NbSc3N4 (Cmmm) by r²SCAN → bulk modulus 243 GPa
CuIrSr6 (C2/m) by r2SCAN+rVV10 → bulk modulus 17 GPa